Computed values

[PBE0@PBE] ZrI4 in No. 215: theoretical E_g = 4.39 eV
[AM05] LiSrTiH6 in No. 216: magnetic moment per atom = 0.11 μB per atom
[DFT (PBE)] NbTiV2Si4 in Pmmm (remark: doubtful: it includes the strain energy of another functional's geometry): enthalpy of formation = -0.36 eV per atom
[SevenNet-l3i5 (machine-learned potential)] Fe3Co in Cmmm, -3% uniaxial strain along [010]: volume = 11.2 Å3/atom
[PET-OMAD-S+D3(BJ) (machine-learned potential)] GeSi3O8 in No. 65: volume = 8.1 Å3/atom
[MACE-MPA-0 (machine-learned potential)] LiAgTa2O6 in R3, -1.5% biaxial strain in the (0001) plane: volume = 11.7 Å3/atom
[r2SCAN meta-GGA] RuCo3PtSi10 in Imm2: mass per unit volume = 6.136 g/cm³, mean nearest-neighbor separation = 2.316 Å, a = 3.800 Å, unit-cell parameter b = 5.588 Å, unit cell dimension c = 19.21 Å, average distance from the Pt site to its 8 nearest neighbors = 2.480 Å
[DFT (PBEsol)] SnSi3C2Ge2 in No. 35 (remark: doubtful: it includes the strain energy of another functional's geometry): enthalpy of formation = 0.34 eV per atom
[DFT (PBEsol)] Ga2AlP3 in No. 9, +0.75% uniaxial strain along [001]: strain-induced change in total energy = 0.446 meV per atom, axial stress under uniaxial loading (tensile positive) = 0.994 GPa
[Stillinger-Weber (force field)] Hg3SeTe2 in No. 156, on the lattice of Cd3SeTe2: C44 = 13.98 GPa, isotropic Poisson ratio (VRH) = 0.345, polycrystalline longitudinal sound velocity = 2.839 km/s, aggregate shear-wave velocity V_S = 1.380 km/s, Debye temperature from elastic constants = 145.7 K
[PBE+SOC] SiGe in Imm2: theoretical E_g = 0.42 eV [lab value: Si0.5Ge0.5 (alloy, amorphous): optical gap 1.45 eV (film, hydrogenated a-Si,Ge:H, about 50 at.% Ge, glow discharge, Tauc plot)]
[DFT (PBE)] B20 NiSi, +1.6% biaxial strain in the (001) plane: density of states within about 0.2 eV of the Fermi energy = 0.330 states/eV per atom, strain-induced change in total energy = 2.750 meV per atom, average in-plane stress (σ_xx + σ_yy)/2 (tensile > 0) = 1.836 GPa